{"compound": "SrCaMgAs2", "space_group": "Cmc2_1", "method": "mBEEF", "formation energy per atom [eV/atom]": -1.22}
{"compound": "Sc6In3PN2", "space_group": "C2/m", "method": "r2SCAN+SOC", "formation energy per atom [eV/atom]": -1.23}
{"compound": "TiMoGe4", "space_group": "F222", "method": "LDA", "formation energy per atom [eV/atom]": -0.35}
{"compound": "cesium metaphosphate", "space_group": "Immm", "experimental value": "CsPO3 (phase not stated): formation enthalpy = -296.7 kcal/mol (298 K)", "method": "PBEsol+D3(BJ)", "formation energy per atom [eV/atom]": -2.29}
{"compound": "RbPbTlBr6", "space_group": "P312", "method": "GGA-PBEsol", "formation energy per atom [eV/atom]": -1.04}
{"compound": "La2AgCuSi2", "space_group": "P-6m2", "method": "GGA-PBEsol", "formation energy per atom [eV/atom]": -0.59}
{"compound": "InAl5P3Sb3", "space_group": "P3m1", "method": "MACE-MPA-0 (machine-learned potential)", "formation energy per atom [eV/atom]": -0.26}
{"compound": "zinc-blende BeSe", "space_group": "F-43m", "method": "PET-MAD-S 1.6+D3(BJ) (machine-learned potential)", "formation energy per atom [eV/atom]": -0.93}
{"compound": "HfZr2Ir6Pt3", "space_group": "C2/m", "method": "r²SCAN", "formation energy per atom [eV/atom]": -0.91}
{"compound": "CsLiTe", "space_group": "P-6m2", "method": "GGA-PBEsol", "formation energy per atom [eV/atom]": -1.02}
{"compound": "Hf2V3Ni", "space_group": "R-3m", "method": "RPA@r2SCAN", "formation energy per atom [eV/atom]": -0.17}
{"compound": "Ni6In2C", "space_group": "Fm-3m", "method": "MS-PBEl", "formation energy per atom [eV/atom]": -0.07}